{"compound": "Hf4GaN2", "space_group": "Cmcm", "system": "(131) surface", "method": "r²SCAN", "γ_surf [J/m^2]": 1.97}
{"compound": "Ba3Zn2As4", "space_group": "C2/m", "system": "(20-1) surface", "method": "r2SCAN+rVV10", "γ_surf [J/m^2]": 0.62}
{"compound": "Al2Ag3K(100) surface", "space_group": "Cmcm, No. 63", "method": "r²SCAN", "γ_surf [J/m^2]": 0.72}
{"compound": "GaZn2AgS4(110) surface", "space_group": "I-42m, No. 121", "method": "r²SCAN", "γ_surf [J/m^2]": 0.50}
{"compound": "Al3Cr(110) surface", "space_group": "Pm-3m, No. 221", "method": "r²SCAN", "γ_surf [J/m^2]": 1.43}
{"compound": "In2PbS4(302) surface", "space_group": "Pnma, No. 62", "method": "r2SCAN+rVV10", "γ_surf [J/m^2]": 0.61}
{"compound": "Ga3Y3Si(001) surface", "space_group": "Imm2, No. 44", "method": "r²SCAN", "γ_surf [J/m^2]": 0.90}
{"compound": "Cs3SCl(100) surface", "space_group": "Pnma, No. 62", "method": "r²SCAN", "γ_surf [J/m^2]": 0.17}
{"compound": "Ni2Ge3O8(100) surface", "space_group": "C2/m, No. 12", "method": "r2SCAN+U", "γ_surf [J/m^2]": 0.69}
{"compound": "HgAg2GeSe2S2(001) surface", "space_group": "C2, No. 5", "method": "r²SCAN", "γ_surf [J/m^2]": 0.28}
{"compound": "inverse spinel SnZn2O4(001) surface", "space_group": "Imma, No. 74", "method": "r²SCAN", "γ_surf [J/m^2]": 1.39}
{"compound": "Ga3Co2Tm(010) surface", "space_group": "Cmcm, No. 63", "method": "r²SCAN", "γ_surf [J/m^2]": 1.24}
{"compound": "ZnRh3Sr2(01-12) surface", "space_group": "R-3m, No. 166", "method": "r²SCAN", "γ_surf [J/m^2]": 1.09}
{"compound": "Al3Sc5(001) surface", "space_group": "C2/m, No. 12", "method": "r²SCAN", "γ_surf [J/m^2]": 1.32}
{"compound": "Sr3Ga2O6", "space_group": "R-3", "system": "(10-11) surface", "method": "r²SCAN", "remark": "perhaps lowered by a distortion", "γ_surf [J/m^2]": 1.00}
{"compound": "V3Ca2O8(110) surface", "space_group": "C2/m, No. 12", "method": "r²SCAN", "γ_surf [J/m^2]": 0.72}
{"compound": "Sc4RhIn", "space_group": "F-43m", "system": "(331) surface", "method": "PBEsol", "γ_surf [J/m^2]": 1.42}
{"compound": "cadmium thiogallate (Ga2CdS4)", "system": "(211)-oriented surface", "method": "r²SCAN", "γ_surf [J/m^2]": 0.58}
{"compound": "CaCu5-type LaCu5", "space_group": "P6/mmm", "system": "(30-31) surface", "method": "r²SCAN", "γ_surf [J/m^2]": 1.32}
{"compound": "ordered W0.5Mo0.5(111) surface", "space_group": "Cmmm, No. 65", "method": "r²SCAN", "γ_surf [J/m^2]": 3.28}
{"compound": "trirutile Ta2MgO6(100) surface", "method": "r²SCAN", "γ_surf [J/m^2]": 1.29}
{"compound": "Y3Zn4Si4", "space_group": "Immm", "system": "(121) surface", "method": "r²SCAN", "γ_surf [J/m^2]": 0.86}
{"compound": "NbO5P(201) surface", "space_group": "Cc, No. 9", "method": "r²SCAN", "γ_surf [J/m^2]": 1.09}
{"compound": "Cu2CaSi2(103) surface", "space_group": "I4/mmm, No. 139", "method": "PBEsol", "γ_surf [J/m^2]": 1.27}